When Nb5C4S in R-3m is calculated with GGA-PBE, the enthalpy of formation is -0.6 eV per atom.